Relaxed structures from a DFT study of these cases:
- interstitial N in Ta2Si (I4/mcm)
- interstitial N next to a vacancy of Ta in Ta2Si (I4/mcm)
- off-center N on Si's site in Ta2Si (I4/mcm)

They can include metastable forms and reference structures, such as a clean host or a free molecule. Learned potentials proposed many of the starting structures, and made any amorphous part.

A periodic cell (NSi64Ta128), relaxed in r2SCAN:
193
Lattice="-12.3327 0 -10.1034 0 -12.3327 10.1034 -12.3327 0 10.1034" pbc="T T T"
Si -12.382 0 -8.841
Ta -10.319 -1.07 -7.575
Ta -13.345 -4.095 -5.052
Ta -14.413 -1.004 -5.051
Ta -8.241 -1.008 -5.071
Ta -11.332 -2.082 -5.042
Si -12.331 -6.166 -3.789
Si -15.416 -3.082 -3.789
Si -9.246 -3.082 -3.795
Si -6.168 -0.004 -3.795
Ta -10.254 -7.169 -2.526
Ta -14.408 -5.159 -2.529
Ta -11.322 -4.088 -2.53
Ta -13.337 -2.072 -2.53
Ta -7.175 -2.075 -2.531
Ta -16.419 -1.004 -2.526
Ta -10.257 -1.007 -2.532
Si -12.333 -6.159 -1.267
Si -15.408 -3.084 -1.267
Si -9.249 -3.08 -1.267
Si -12.33 0.001 -1.267
Si -6.169 -0.001 -1.267
Ta -13.358 -10.253 -0.01
Ta -11.329 -8.224 -0.01
Ta -14.41 -7.172 -0.005
Ta -8.241 -7.157 -0.006
Ta -16.421 -5.161 -0.005
Ta -10.256 -5.152 -0.001
Ta -19.502 -4.109 -0.01
Ta -13.337 -4.088 -0.002
Ta -7.176 -4.086 -0.001
Ta -17.474 -2.08 -0.01
Ta -11.324 -2.074 -0.004
Ta -5.163 -2.074 -0.001
Ta -20.512 -1.07 -0.002
Ta -14.401 -1.007 -0.001
Ta -8.244 -1.006 -0.002
Ta -2.092 -1.008 -0.006
Si -15.422 -9.248 1.262
Si -9.249 -9.2 1.263
Si -18.497 -6.173 1.262
Si -12.334 -6.16 1.262
Si -6.164 -6.16 1.264
Si -21.582 -3.133 1.263
Si -15.409 -3.085 1.262
Si -9.249 -3.078 1.263
Si -3.09 -3.085 1.264
N -21.582 0 1.263
Si -18.449 0 1.263
Si -12.327 0 1.263
Si -6.172 0 1.263
Ta -14.425 -11.324 2.532
Ta -8.18 -11.263 2.528
Ta -11.39 -10.192 2.529
Ta -13.356 -8.226 2.53
Ta -7.17 -8.224 2.536
Ta -16.422 -7.173 2.524
Ta -10.258 -7.157 2.532
Ta -4.088 -7.172 2.531
Ta -20.574 -5.175 2.532
Ta -14.409 -5.16 2.524
Ta -8.243 -5.152 2.526
Ta -2.078 -5.161 2.531
Ta -17.476 -4.106 2.53
Ta -11.323 -4.086 2.527
Ta -5.162 -4.088 2.528
Ta -19.441 -2.141 2.529
Ta -13.336 -2.074 2.527
Ta -7.175 -2.074 2.529
Ta -1.025 -2.08 2.536
Ta -16.407 -1.008 2.532
Ta -10.255 -1.006 2.528
Ta -4.098 -1.007 2.526
Si -12.348 -12.322 3.788
Si -15.422 -9.247 3.79
Si -9.26 -9.234 3.788
Si -18.496 -6.173 3.79
Si -12.336 -6.16 3.79
Si -6.166 -6.159 3.793
Si -21.571 -3.099 3.788
Si -15.409 -3.086 3.79
Si -9.25 -3.08 3.792
Si -3.091 -3.084 3.793
Si -18.483 -0.011 3.788
Si -12.33 -0.001 3.792
Si -6.169 0.001 3.792
Ta -10.258 -11.324 5.032
Ta -16.424 -11.323 5.054
Ta -19.507 -10.258 5.056
Ta -13.348 -10.253 5.057
Ta -7.167 -10.25 5.061
Ta -17.492 -8.243 5.053
Ta -11.329 -8.234 5.057
Ta -5.154 -8.237 5.051
Ta -20.572 -7.174 5.054
Ta -14.41 -7.172 5.055
Ta -8.245 -7.169 5.052
Ta -2.076 -7.174 5.055
Ta -22.586 -5.163 5.052
Ta -16.422 -5.16 5.055
Ta -10.259 -5.158 5.054
Ta -4.091 -5.159 5.055
Ta -19.503 -4.099 5.057
Ta -13.339 -4.09 5.053
Ta -7.177 -4.088 5.055
Ta -17.484 -2.079 5.057
Ta -11.324 -2.075 5.056
Ta -5.162 -2.072 5.055
Ta -14.408 -1.01 5.054
Ta -8.242 -1.007 5.057
Si -18.5 -12.329 6.321
Si -12.331 -12.329 6.309
Si -21.578 -9.251 6.321
Si -9.253 -9.251 6.309
Si -3.083 -9.251 6.315
Si -15.416 -9.246 6.315
Si -18.496 -6.166 6.315
Si -12.336 -6.166 6.315
Si -6.168 -6.166 6.315
Si -15.416 -3.087 6.315
Si -9.253 -3.082 6.321
Si -12.331 -0.004 6.321
Ta -20.574 -11.324 7.597
Ta -14.408 -11.323 7.576
Ta -8.242 -11.326 7.572
Ta -2.08 -11.329 7.577
Ta -17.484 -10.253 7.572
Ta -11.324 -10.258 7.573
Ta -5.162 -10.26 7.574
Ta -19.503 -8.234 7.572
Ta -13.339 -8.243 7.576
Ta -7.177 -8.245 7.574
Ta -1.012 -8.237 7.578
Ta -16.422 -7.172 7.575
Ta -10.259 -7.174 7.576
Ta -4.091 -7.174 7.574
Ta -20.572 -5.158 7.576
Ta -14.41 -5.16 7.575
Ta -8.245 -5.163 7.577
Ta -17.492 -4.09 7.576
Ta -11.329 -4.099 7.572
Ta -5.154 -4.095 7.578
Ta -13.348 -2.079 7.572
Ta -7.167 -2.082 7.568
Ta -16.424 -1.01 7.576
Ta -10.258 -1.008 7.597
Si -18.483 -12.322 8.841
Si -9.25 -9.252 8.837
Si -21.571 -9.234 8.841
Si -15.409 -9.247 8.839
Si -3.091 -9.249 8.836
Si -18.496 -6.16 8.839
Si -12.336 -6.173 8.839
Si -6.166 -6.174 8.836
Si -15.422 -3.086 8.839
Si -9.26 -3.099 8.841
Si -12.348 -0.011 8.841
Ta -22.652 -11.263 10.101
Ta -16.407 -11.324 10.097
Ta -10.255 -11.327 10.101
Ta -4.098 -11.326 10.103
Ta -13.336 -10.259 10.103
Ta -7.175 -10.258 10.1
Ta -19.441 -10.192 10.1
Ta -17.476 -8.226 10.1
Ta -11.323 -8.246 10.103
Ta -5.162 -8.245 10.101
Ta -14.409 -7.173 10.105
Ta -8.243 -7.181 10.103
Ta -16.422 -5.16 10.105
Ta -10.258 -5.175 10.097
Ta -13.356 -4.106 10.1
Ta -11.39 -2.141 10.1
Si -9.249 -9.255 11.366
Si -15.409 -9.248 11.367
Si -12.334 -6.173 11.367
Ta -14.401 -11.326 12.63
Ta -8.244 -11.327 12.632
Ta -17.474 -10.253 12.639
Ta -11.324 -10.258 12.633
Ta -5.163 -10.259 12.63
Ta -13.337 -8.245 12.631
Ta -7.176 -8.246 12.63
Ta -10.256 -7.181 12.63
Ta -11.329 -4.109 12.639
Si -9.249 -9.252 13.896
Si -15.408 -9.249 13.897
Si -12.333 -6.174 13.897
Ta -16.419 -11.329 15.156
Ta -10.257 -11.326 15.161
Ta -13.337 -10.26 15.159
Ta -11.322 -8.245 15.159
Ta -11.332 -10.25 17.672

A periodic cell (NSi64Ta127), relaxed in r2SCAN:
192
Lattice="-12.3327 0 -10.1034 0 -12.3327 10.1034 -12.3327 0 10.1034" pbc="T T T"
Si -12.382 -0.073 -8.888
Ta -10.316 -1.05 -7.542
Si -12.341 -0.003 -6.329
Ta -8.252 -0.998 -5.067
Ta -13.354 -4.108 -5.039
Ta -11.349 -2.1 -5.038
Ta -14.419 -1.022 -5.049
Si -12.322 -6.174 -3.771
Si -15.423 -3.081 -3.772
Si -9.251 -3.079 -3.792
Si -12.334 -0.003 -3.804
Ta -14.407 -5.163 -2.512
Ta -17.502 -4.08 -2.519
Ta -11.325 -4.092 -2.518
Ta -19.528 -2.054 -2.507
Ta -13.342 -2.077 -2.519
Ta -7.179 -2.071 -2.528
Ta -16.439 -0.995 -2.509
Ta -10.261 -1.006 -2.535
Si -12.323 -6.179 -1.256
Si -15.424 -3.079 -1.254
Si -9.251 -3.078 -1.265
Ta -13.34 -10.274 0.007
Ta -11.308 -8.242 0.007
Ta -14.4 -7.182 0.009
Ta -8.236 -7.148 -0.024
Ta -16.427 -5.155 0.008
Ta -10.249 -5.152 0.003
Ta -19.52 -4.072 0.005
Ta -13.341 -4.099 0.006
Ta -7.177 -4.083 -0.004
Ta -17.51 -2.063 0.005
Ta -11.329 -2.074 -0.002
Ta -5.167 -2.073 -0.004
Ta -14.408 -0.998 0
Ta -8.248 -1.002 0.003
Ta -2.101 -1.013 -0.024
Ta -20.844 -0.738 0.075
Si -9.177 -9.2 1.215
Si -15.402 -9.257 1.263
Si -18.506 -6.159 1.262
Si -12.325 -6.181 1.263
Si -6.162 -6.154 1.262
Si -21.613 -3.051 1.252
Si -15.423 -3.076 1.262
Si -9.25 -3.078 1.265
Si -3.095 -3.087 1.262
Si -12.331 0 1.263
Si -6.172 0.001 1.265
Ta -11.15 -10.432 2.31
Ta -14.427 -11.348 2.521
Ta -13.292 -8.29 2.523
Ta -7.147 -8.217 2.549
Ta -16.424 -7.173 2.519
Ta -10.234 -7.156 2.521
Ta -4.081 -7.172 2.533
Ta -14.409 -5.158 2.519
Ta -8.232 -5.152 2.531
Ta -2.077 -5.169 2.533
Ta -20.589 -5.146 2.512
Ta -17.505 -4.077 2.532
Ta -11.326 -4.092 2.523
Ta -5.165 -4.084 2.531
Ta -19.526 -2.056 2.481
Ta -13.34 -2.073 2.525
Ta -7.177 -2.073 2.529
Ta -1.032 -2.102 2.549
Ta -16.436 -0.994 2.512
Ta -10.259 -1.006 2.533
Ta -4.098 -1.017 2.531
Ta -8.2 -11.266 2.561
Si -15.408 -9.251 3.776
Si -9.246 -9.241 3.774
Si -18.505 -6.164 3.78
Si -12.331 -6.175 3.776
Si -6.153 -6.15 3.801
Si -21.581 -3.096 3.795
Si -15.418 -3.077 3.78
Si -9.252 -3.081 3.794
Si -3.099 -3.096 3.801
Si -18.486 -0.001 3.795
Ta -16.417 -11.326 5.045
Ta -10.261 -11.321 5.027
Ta -13.325 -10.26 5.015
Ta -11.322 -8.257 5.015
Ta -17.486 -8.243 5.044
Ta -20.575 -7.167 5.049
Ta -14.408 -7.175 5.032
Ta -16.424 -5.158 5.039
Ta -10.256 -5.165 5.045
Ta -19.506 -4.089 5.044
Ta -13.339 -4.096 5.044
Ta -17.493 -2.076 5.044
Ta -14.415 -1.008 5.049
Ta -19.506 -10.252 5.06
Ta -7.149 -10.233 5.066
Ta -5.141 -8.228 5.064
Ta -8.228 -7.163 5.055
Ta -2.071 -7.178 5.072
Ta -22.591 -5.164 5.057
Ta -4.089 -5.16 5.073
Ta -7.177 -4.085 5.068
Ta -11.331 -2.076 5.06
Ta -5.165 -2.072 5.068
Ta -8.25 -0.999 5.055
Si -18.503 -12.328 6.322
Si -6.17 -12.331 6.311
Si -15.403 -9.252 6.3
Si -3.075 -9.26 6.332
Si -21.58 -9.244 6.331
Si -9.246 -9.248 6.3
Si -18.495 -6.163 6.306
Si -12.33 -6.179 6.3
Si -6.169 -6.159 6.331
Si -15.419 -3.087 6.306
Si -9.254 -3.079 6.322
Si -12.338 -0.002 6.331
Ta -20.577 -11.321 7.571
Ta -14.407 -11.329 7.562
Ta -8.243 -11.321 7.568
Ta -23.631 -10.283 7.63
Ta -17.489 -10.253 7.571
Ta -11.322 -10.26 7.562
Ta -5.157 -10.257 7.585
Ta -13.332 -8.25 7.563
Ta -0.983 -8.267 7.578
Ta -19.51 -8.226 7.575
Ta -7.172 -8.24 7.584
Ta -22.56 -7.181 7.598
Ta -16.416 -7.175 7.564
Ta -10.253 -7.175 7.562
Ta -4.087 -7.175 7.591
Ta -20.573 -5.153 7.569
Ta -14.407 -5.166 7.564
Ta -8.255 -5.143 7.594
Ta -17.495 -4.087 7.565
Ta -11.329 -4.093 7.571
Ta -13.356 -2.073 7.575
Ta -16.429 -1.009 7.569
Ta -10.262 -1.005 7.571
Si -12.332 -12.331 8.833
Si -6.172 -12.331 8.839
Si -15.408 -9.256 8.833
Si -9.251 -9.25 8.833
Si -3.07 -9.259 8.847
Si -18.492 -6.155 8.831
Si -12.326 -6.174 8.833
Si -6.171 -6.159 8.849
Si -15.428 -3.09 8.831
Si -18.552 -12.322 8.863
Si -21.573 -9.326 8.887
Si -9.26 -3.03 8.863
Si -12.256 -0.01 8.887
Ta -16.434 -11.334 10.099
Ta -10.258 -11.324 10.099
Ta -4.097 -11.333 10.107
Ta -13.335 -10.261 10.097
Ta -7.175 -10.253 10.101
Ta -19.387 -10.157 10.091
Ta -17.459 -8.211 10.1
Ta -11.321 -8.247 10.097
Ta -5.151 -8.241 10.109
Ta -14.4 -7.182 10.097
Ta -8.251 -7.174 10.103
Ta -16.421 -5.161 10.1
Ta -10.249 -5.148 10.099
Ta -13.371 -4.123 10.1
Ta -11.425 -2.196 10.091
Si -18.531 -12.302 11.355
N -22.038 -11.877 11.413
Si -15.404 -9.253 11.365
Si -9.25 -9.251 11.366
Si -12.329 -6.178 11.365
Ta -14.403 -11.326 12.635
Ta -8.243 -11.323 12.637
Ta -11.323 -10.259 12.625
Ta -5.157 -10.257 12.627
Ta -17.466 -10.245 12.643
Ta -13.332 -8.25 12.635
Ta -7.177 -8.242 12.629
Ta -10.256 -7.179 12.635
Ta -11.338 -4.116 12.643
Si -12.332 -12.33 13.9
Si -6.168 -12.33 13.898
Si -9.252 -9.25 13.9
Si -15.4 -9.247 13.905
Si -12.335 -6.182 13.905
Ta -16.418 -11.323 15.161
Ta -10.267 -11.315 15.173
Ta -13.333 -10.261 15.176
Ta -11.321 -8.249 15.176
Ta -14.401 -11.355 17.702

A periodic cell (NSi63Ta128), relaxed in r2SCAN:
192
Lattice="-12.3327 0 -10.1034 0 -12.3327 10.1034 -12.3327 0 10.1034" pbc="T T T"
Ta -13.276 -1.91 -7.508
N -11.502 -0.249 -6.39
Ta -11.332 -1.924 -5.108
Ta -8.204 -0.992 -5.051
Ta -13.303 -4.041 -5.047
Ta -14.425 -0.95 -5.037
Si -12.327 -6.151 -3.793
Si -15.404 -3.067 -3.796
Si -9.27 -3.065 -3.805
Si -6.157 0.001 -3.783
Ta -13.338 -8.239 -2.527
Ta -10.257 -7.174 -2.525
Ta -14.406 -5.154 -2.535
Ta -8.247 -5.151 -2.525
Ta -11.329 -4.075 -2.534
Ta -13.344 -2.078 -2.516
Ta -7.178 -2.081 -2.527
Ta -16.426 -1.01 -2.527
Ta -10.268 -1 -2.528
Si -12.333 -6.165 -1.264
Si -15.414 -3.086 -1.265
Si -9.255 -3.078 -1.267
Si -6.164 -0.007 -1.262
Ta -13.346 -10.244 -0.019
Ta -11.335 -8.25 0.006
Ta -14.405 -7.184 0.012
Ta -8.25 -7.184 0.009
Ta -16.418 -5.166 -0.006
Ta -10.258 -5.158 0
Ta -19.494 -4.099 -0.014
Ta -13.338 -4.094 -0.001
Ta -7.174 -4.084 0.003
Ta -17.486 -2.078 -0.003
Ta -11.328 -2.075 0.005
Ta -5.144 -2.08 0.013
Ta -20.573 -1.021 -0.022
Ta -14.41 -1.009 0.006
Ta -8.245 -1.01 -0.001
Ta -2.099 -1.008 -0.027
Si -12.375 -12.329 1.16
Si -21.559 -3.111 1.241
Si -15.406 -9.273 1.277
Si -9.298 -9.278 1.288
Si -18.494 -6.169 1.261
Si -12.33 -6.179 1.268
Si -6.172 -6.162 1.271
Si -15.412 -3.092 1.261
Si -9.252 -3.085 1.265
Si -3.041 -3.057 1.288
Si -18.491 -0.005 1.257
Si -6.171 -0.001 1.261
Ta -22.517 -0.986 2.413
Ta -13.304 -8.29 2.531
Ta -7.2 -8.252 2.528
Ta -19.507 -8.237 2.528
Ta -16.421 -7.185 2.524
Ta -10.262 -7.192 2.542
Ta -4.09 -7.161 2.529
Ta -20.567 -5.159 2.527
Ta -14.406 -5.171 2.526
Ta -8.249 -5.166 2.527
Ta -2.066 -5.144 2.536
Ta -17.484 -4.097 2.523
Ta -11.328 -4.103 2.53
Ta -5.139 -4.081 2.53
Ta -19.488 -2.086 2.522
Ta -13.338 -2.08 2.525
Ta -7.172 -2.079 2.526
Ta -16.412 -1.015 2.523
Ta -10.257 -1.007 2.527
Ta -4.09 -0.98 2.526
Ta -14.366 -11.361 2.556
Ta -11.374 -10.455 2.601
Si -15.417 -9.261 3.785
Si -9.286 -9.301 3.798
Si -18.496 -6.164 3.79
Si -12.336 -6.189 3.792
Si -6.171 -6.168 3.788
Si -21.596 -3.054 3.775
Si -15.413 -3.091 3.788
Si -9.25 -3.088 3.787
Si -3.049 -3.047 3.788
Si -18.476 -0.005 3.788
Si -12.333 0 3.787
Ta -14.414 -7.186 5.05
Ta -10.258 -5.171 5.048
Ta -22.586 -5.144 5.036
Ta -4.086 -5.142 5.047
Ta -19.521 -4.086 5.046
Ta -13.338 -4.103 5.048
Ta -7.174 -4.093 5.047
Ta -11.327 -2.081 5.047
Ta -5.155 -2.077 5.045
Ta -14.408 -1.011 5.048
Ta -8.244 -1.011 5.05
Ta -10.318 -11.4 5.065
Ta -16.434 -11.315 5.062
Ta -19.51 -10.254 5.052
Ta -13.385 -10.29 5.077
Ta -7.172 -10.265 5.052
Ta -11.346 -8.278 5.059
Ta -17.496 -8.238 5.055
Ta -5.159 -8.241 5.051
Ta -20.578 -7.166 5.055
Ta -8.251 -7.198 5.052
Ta -2.071 -7.163 5.051
Ta -16.422 -5.163 5.056
Ta -17.491 -2.081 5.051
Si -18.506 -12.331 6.315
Si -9.259 -9.28 6.31
Si -21.584 -9.247 6.314
Si -15.43 -9.247 6.324
Si -3.081 -9.242 6.312
Si -18.505 -6.16 6.316
Si -12.336 -6.181 6.311
Si -6.166 -6.169 6.307
Si -15.414 -3.086 6.314
Si -9.25 -3.091 6.308
Si -12.331 -0.001 6.305
Si -12.408 -12.303 6.368
Ta -20.577 -11.323 7.581
Ta -14.452 -11.309 7.632
Ta -8.247 -11.331 7.584
Ta -17.502 -10.251 7.587
Ta -5.156 -10.258 7.577
Ta -11.326 -10.244 7.601
Ta -19.512 -8.237 7.582
Ta -13.349 -8.249 7.582
Ta -7.176 -8.247 7.573
Ta -16.431 -7.163 7.583
Ta -10.259 -7.188 7.57
Ta -4.087 -7.169 7.574
Ta -14.406 -5.16 7.578
Ta -8.242 -5.171 7.569
Ta -17.493 -4.089 7.579
Ta -11.327 -4.099 7.57
Ta -5.153 -4.093 7.571
Ta -13.336 -2.078 7.572
Ta -7.168 -2.077 7.569
Ta -16.42 -1.013 7.578
Ta -10.258 -1.011 7.569
Si -18.496 -12.329 8.842
Si -12.341 -12.329 8.848
Si -21.589 -9.251 8.846
Si -9.246 -9.251 8.843
Si -3.085 -9.246 8.838
Si -18.507 -6.161 8.848
Si -12.335 -6.169 8.839
Si -6.163 -6.173 8.834
Si -15.414 -3.09 8.839
Si -9.243 -3.096 8.824
Si -12.334 0 8.822
Si -15.43 -9.228 8.857
Ta -22.585 -11.338 10.098
Ta -16.424 -11.316 10.111
Ta -10.261 -11.326 10.107
Ta -4.089 -11.326 10.101
Ta -19.521 -10.252 10.114
Ta -7.172 -10.26 10.103
Ta -13.344 -10.248 10.116
Ta -17.501 -8.237 10.114
Ta -11.324 -8.239 10.104
Ta -5.154 -8.245 10.104
Ta -14.409 -7.162 10.114
Ta -8.238 -7.175 10.102
Ta -10.256 -5.165 10.093
Ta -16.426 -5.148 10.113
Ta -13.336 -4.084 10.104
Ta -11.312 -2.093 10.084
Si -12.335 -12.331 11.371
Si -15.42 -9.24 11.375
Si -9.249 -9.246 11.368
Si -12.331 -6.156 11.367
Ta -20.537 -11.338 12.633
Ta -14.41 -11.32 12.631
Ta -8.244 -11.322 12.63
Ta -17.495 -10.253 12.635
Ta -11.327 -10.252 12.63
Ta -5.169 -10.256 12.627
Ta -13.338 -8.228 12.635
Ta -10.258 -7.163 12.63
Ta -11.345 -4.061 12.615
Si -6.17 -12.331 13.894
Si -15.416 -9.24 13.893
Si -9.25 -9.243 13.892
Si -12.33 -6.142 13.893
Ta -16.414 -11.321 15.157
Ta -10.256 -11.324 15.15
Ta -13.337 -10.251 15.151
Ta -11.326 -8.228 15.152
Ta -14.407 -11.322 17.671
Ta -11.325 -10.255 17.672
